Ir2ZnGa [P4/mmm]
functional: WC
calculated band gap: 0.00 eV

CdCN2(110) slab [I-42d, tetragonal], thickness t = 6.9 Å
functional: DFT-HSE06
ionization energy: 6.74 eV

La6GeTe3S2(010) slab [C2/m, monoclinic], thickness t = 19.3 Å
functional: DFT-r2SCAN
density of states within about 0.2 eV of the Fermi level: 0.489 states/eV per atom

Y3Ni2Si2 [Immm], (010) surface, 4.1 Å film
functional: optPBE-vdW
remark: doubtful: it includes the strain energy of another functional's geometry
surface energy: 1.50 J/m2

Cd6S5Te(100) slab [C2, monoclinic], thickness t = 18.9 Å
functional: DFT-r2SCAN
electron affinity: 4.38 eV

MoTa4S3Se7 [Cm, monoclinic]
functional: vdW-DF-cx
density of states within about 0.4 eV of the Fermi level: 0.553 states/eV per atom

In2Au3Sb2 [P-1, triclinic]
functional: DFT-r2SCAN
lattice constant a: 4.419 Å
lattice constant b: 6.842 Å
lattice constant c: 6.880 Å
density: 10.49 g/cm³
mean distance to the nearest neighbour: 2.744 Å
mean distance from Au to its 7 nearest neighbours: 2.855 Å

TlLuPo2 [R-3m, rhombohedral]
functional: EV93
remark: doubtful
mean electronic relative permittivity: 11.07
long-wavelength refractive index (mean over directions): 3.327

GaCu2Ni3(10-10) slab [P-3m1, trigonal], thickness t = 10.3 Å
functional: DFT-PBEsol
density of states within about 0.2 eV of the Fermi level: 0.539 states/eV per atom

InGaSb2 [C222], Sn substituting for In (site 2 of 2), 1 in 9
functional: DFT-PBEsol
density of states within about 0.4 eV of the Fermi level: 0.428 states/eV per atom

CdCu2SiSe3Te(010) slab [Cm, monoclinic], thickness t = 8.2 Å
functional: SOGGA
surface energy: 0.48 J/m2

CsRhSe2 [P-3m1]
functional: rev-vdW-DF2
mean electron mass: 0.38 m_e

AuCu3-type Tl3Y(111) slab [Pm-3m, cubic], thickness t = 10.8 Å
functional: PET-MAD-S 1.6 (machine-learned potential)
surface energy: 0.70 J/m2

Tl2AlGaSe4 [I-42m]
functional: PBEsol+D3
hole mass (harmonic mean over directions): 0.468 m_e
shear modulus (Hill average): 19.83 GPa
Young's modulus (Hill average): 50.59 GPa
highest zone-centre vibration of the computed cell: 369.9 cm⁻¹
Poisson's ratio (Hill average): 0.276
longitudinal speed of sound in a polycrystal: 3.070 km/s

monoclinic BaIrO3 [C2/m], Pb substituting for Ir (site 4 of 4), 1 in 6
functional: DFT-r2SCAN
lattice constant a: 10.10 Å
lattice constant b: 5.800 Å
lattice constant c: 15.47 Å
mean distance from the doped site to its 6 nearest neighbours: 2.235 Å
change in volume per atom: 4.370 %

Ba3LaFe2O9 [P-3m1], neutral Fe vacancy, 30-atom cell, from the pure elements
functional: DFT-HSE06
remark: doubtful: it includes the strain energy of another functional's geometry
defect formation energy: 8.78 eV

Cs3KIn6 [I-4m2]
functional: DFT (LDA)
remark: doubtful: it includes the strain energy of another functional's geometry
energy of formation: -0.21 eV/atom

WB2 [R-3m, rhombohedral]
functional: DFT-PBEsol
energy of formation: -0.39 eV/atom

CuAu2Sr(10-10) slab [R-3m, rhombohedral], thickness t = 6.4 Å
functional: DFT-HSE06
remark: doubtful
density of states within about 0.2 eV of the Fermi level: 0.304 states/eV per atom

Cd2Zn3S5 [Cm], (010) surface, 5.8 Å film
functional: DFT-HSE06
surface energy: 0.45 J/m2

Co3Ru(11-20) slab [P-6m2, hexagonal], thickness t = 6.4 Å
functional: DFT-PBEsol
mean distance to the nearest neighbour: 2.386 Å
distance between the film's outermost nuclei: 5.099 Å
shortest distance between two atoms: 2.335 Å

Bi2NiZr3Hf3 [P31m, trigonal]
functional: v2-sregTM
density of states within about 0.4 eV of the Fermi level: 0.730 states/eV per atom

Fe3Mn2 [C2/m, monoclinic]
functional: DFT-r2SCAN
net moment: 1.80 μB/atom

RuZr5(100) slab [C2/m, monoclinic], thickness t = 15.4 Å
functional: DFT-HSE06
density of states within about 0.2 eV of the Fermi level: 0.944 states/eV per atom

HgRh2Pd2La [Imm2, orthorhombic]
functional: DFT-PBEsol
density of states within about 0.4 eV of the Fermi level: 0.973 states/eV per atom
energy of mixing from LaPd4Hg and LaRh4Hg in the F-43m structure: 36.07 meV/atom

Pt2RhMg3 [P-3m1, trigonal]
functional: SevenNet-0 (machine-learned potential)
volume: 15.6 Å³/atom

GaHg2CsTe4 [I222, orthorhombic]
functional: r²SCAN+D4+SOC
remark: doubtful: it includes the strain energy of another functional's geometry
energy of formation: -0.52 eV/atom

Sn4GeTe5(110) slab [I4, tetragonal], thickness t = 13.9 Å
functional: DFT-r2SCAN
ionization energy: 4.56 eV

NiDySb2 [P4/nmm, tetragonal]
functional: PBEsol+SOC
density of states within about 0.2 eV of the Fermi level: 1.796 states/eV per atom
largest spin moment on one atom: 4.517 μB
largest orbital moment on one atom, in size: 2.709 μB

InAu5Mn [P4/mmm, tetragonal], Ga_In, substitution level 1/4
functional: DFT-HSE06
density of states within about 0.4 eV of the Fermi level: 0.289 states/eV per atom
spin polarisation near the Fermi level: -10.52 %
net spin moment of the cell: 19.27 μB
largest spin moment on one atom: 4.635 μB

ScYTe3(010) slab [P21/m, monoclinic], thickness t = 6.3 Å
functional: DFT-PBEsol
electron affinity: 4.34 eV

NiAs-type SnPt, Si_Sn, substitution level 1/24
functional: DFT (LDA)
density of states within about 0.4 eV of the Fermi level: 0.346 states/eV per atom